Simulation summary

Q: What does rev-vdW-DF2 give for splitting of CCHCHCHCO* into co-products CHCHCHC* and CO* on the (111) face of rhodium?
A: The length of the breaking C-C bond at the TS is 1.82 Å, the ν‡ (magnitude of the imaginary frequency, fixed slab) is 415 1/cm, the q$_{Bader}$(ads) at the TS is -0.55 e and the zero-point vibrational energy correction to the forward reaction barrier is -0.08 eV.

Q: What does rev-vdW-DF2 give for splitting of CH$_3$C(C)CH* into co-products CH$_3$CC* and CH* on the (110) face of molybdenum?
A: The length of the breaking C-C bond at the TS is 1.89 Å, the ν‡ (magnitude of the imaginary frequency, fixed slab) is 356 1/cm, the q$_{Bader}$(ads) at the TS is -1.84 e and the zero-point vibrational energy correction to the forward reaction barrier is -0.06 eV.

Task: estimate the rev-vdW-DF2 result for the reaction CCF* → CF* + C* on Ir(111) (remark: the saddle has no imaginary mode on a rigid slab; DFT didn't follow the whole path).
Answer: length of the breaking C-C bond at the TS 1.88 Å, q$_{Bader}$(ads) at the TS -0.66 e and zero-point vibrational energy correction to the forward reaction barrier -0.07 eV

Task: estimate the rev-vdW-DF2 result for the dissociation step *CCN → *CN + *C on the Si-terminated (111) facet of NiSi$_2$.
Answer: length of the breaking C-C bond at the TS 2.17 Å, ν‡ (magnitude of the imaginary frequency, fixed slab) 320 1/cm, q$_{Bader}$(ads) at the TS -2.27 e and zero-point vibrational energy correction to the forward reaction barrier -0.08 eV

Task: estimate the rev-vdW-DF2 result for splitting of CH$_3$CO* into co-products CH$_3$* and CO* on the (0001) face of ruthenium.
Answer: length of the breaking C-C bond at the TS 1.91 Å, ν‡ (magnitude of the imaginary frequency, fixed slab) 444 1/cm, q$_{Bader}$(ads) at the TS -0.61 e and zero-point vibrational energy correction to the forward reaction barrier -0.09 eV

Q: What does rev-vdW-DF2 give for C$_2$H$_2$(a) → 2 CH(a) over the Co/Si-terminated CoSi(100) facet?
A: The length of the breaking C-C bond at the TS is 2.10 Å, the ν‡ (magnitude of the imaginary frequency, fixed slab) is 248 1/cm, the q$_{Bader}$(ads) at the TS is -1.89 e and the zero-point vibrational energy correction to the forward reaction barrier is -0.08 eV.

Q: What does rev-vdW-DF2 give for the reaction CH2C* → CH2* + C* on Mo/Si-terminated tetragonal MoSi2(110)?
A: The length of the breaking C-C bond at the TS is 1.96 Å, the ν‡ (magnitude of the imaginary frequency, fixed slab) is 379 1/cm, the q$_{Bader}$(ads) at the TS is -2.31 e and the zero-point vibrational energy correction to the forward reaction barrier is -0.09 eV.

Q: What does rev-vdW-DF2 give for the elementary step CH$_2$CH* → CH$_2$* + CH* over (Ni,Si)-terminated NiSi(010) indexed with b < a < c (remark: the surface itself rearranges; the barrier may be too low, as DFT didn't follow the whole path)?
A: The length of the breaking C-C bond at the TS is 2.09 Å, the ν‡ (magnitude of the imaginary frequency, fixed slab) is 216 1/cm, the q$_{Bader}$(ads) at the TS is -1.66 e and the zero-point vibrational energy correction to the forward reaction barrier is -0.06 eV.